beta-Ga2O3 (space group C2/m), nitrogen at an interstitial site, charge 0, spin 1/2, about C1 symmetry, nucleus: Ga with 3 O at 1.82 to 1.84 Å and 1 N at 1.89 Å, 1.89 Å from the atom with the most spin / r2SCAN on HSE06 geometries (remark: the isotropic part lacks core polarization; in a test radical the isotropic part was over 25% off the all-electron value) / ⁶⁹Ga isotropic hyperfine coupling -79.2 MHz / ⁶⁹Ga anisotropic hyperfine parameter b (A∥ = a + 2b) 5.41 MHz
hexagonal GaN, sodium incorporated on the gallium sublattice, charge -1, spin 1/2, about Cs symmetry, nucleus: Ga with 4 N at 1.93 to 1.94 Å, 1.94 Å from the atom with the most spin, mean of 2 alike / PBEsol on HSE06 geometries (remark: the isotropic part lacks core polarization) / ⁶⁹Ga isotropic hyperfine coupling -66.3 MHz / ⁶⁹Ga anisotropic hyperfine parameter b (A∥ = a + 2b) 1.69 MHz
ZnGaInO4 (space group P2/m), indium vacancy paired with aluminum incorporated on the zinc sublattice, Ga and Zn ordered in rows, charge -1, spin 1/2, on the In site with 6 O at a mean 2.19 Å, about Cs symmetry, nucleus: Ga with 5 O at 1.87 to 2.17 Å, 3.7 Å from the atom with the most spin, mean of 2 alike / DD-PBE0 on HSE06 geometries (remark: the isotropic part lacks core polarization) / ⁶⁹Ga isotropic hyperfine coupling -2.79 MHz / ⁶⁹Ga anisotropic hyperfine parameter b (A∥ = a + 2b) 0.38 MHz